PET-OMat-S (machine-learned potential) predicts that CGaMnZr (P-6m2) has an E_form of -0.39 eV/atom.
r2SCAN+rVV10 gives tin ditelluride (SnTe2) (P6_3mc) an E_form of -0.15 eV/atom.
DFT-PBEsol predicts that PdAlF6 (C2/m) (remark: doubtful: it includes the strain energy of another functional's geometry) has an E_form of -2.23 eV/atom.
WC predicts that Ti2Al2C3 (C2/m) (+4.5% shear strain between [001] and [010]) has a density of states N(E) averaged over approximately EF ± 0.2 eV of 0.385 states/eV per atom.
DFT-r2SCAN gives AgIrS2 (P-3m1) a calculated energy gap of 0.67 eV.
DFT (LDA) gives Al2IrMn2PtRh2 (I-4) (remark: doubtful: it includes the strain energy of another functional's geometry) an energy difference ΔE with respect to the P-4m2 arrangement having 100% dissimilar-atom pairs of 11.01 meV atom⁻¹.
DFT-PBEsol predicts that FeScSi (Pnma) has an E_form of -0.76 eV/atom.
rVV10 gives scandium oxybromide (ScOBr) (C2/m) a CBM effective mass of 2.48 m₀.
DFT-r2SCAN predicts that Ir4Nb3Ru5 (Pmmm) (on the lattice of Nb3Ru5Co4) has a density of states N(E) averaged over approximately EF ± 0.4 eV of 0.696 states/eV per atom, a Hill-averaged shear modulus GH of 221.0 GPa, a VRH-averaged elastic modulus E of 573.1 GPa, a νH of 0.296, a longitudinal wave velocity of the polycrystalline aggregate of 6.879 km s⁻¹ and a vt (polycrystal) of 3.700 km s⁻¹.
DFT-r2SCAN predicts that ordered Ge0.5Sn0.5Se0.25Te0.75 (C2/m) has a cell volume per atom of 28.4 Å³ per atom.
DFT-HSE06 gives As3MnNi4Y2 (P-4m2) a magnetic moment per atom of 0.46 μB per atom.
SevenNet-0 (machine-learned potential) gives Al2O6SrZr (P4/mmm) a cell volume per atom of 10.4 Å³ per atom.
PBEsol+SOC gives Sc4Se3Ti (Cmmm) (remark: not the ground state) a magnetic moment per atom of 0.39 μB per atom.
DFT-PBEsol predicts that Hf2NbTl (Cmcm) (remark: without LO-TO splitting) has a top zone-centre optical mode of 175 cm^-1.
DFT-HSE06 predicts that ordered Rb2.5Li0.5Sb0.5As0.5 (R3m) (on the lattice of K5LiSbAs) has a calculated lowest direct bandgap of 1.581 eV and a reciprocal of the direction-averaged inverse hole effective mass of 1.152 m₀.
DFT-PBEsol predicts that Co4Fe4N (I4/mmm) (+3.6% shear strain between [110] and [001]) has a magnetic moment per atom of 1.74 μB per atom.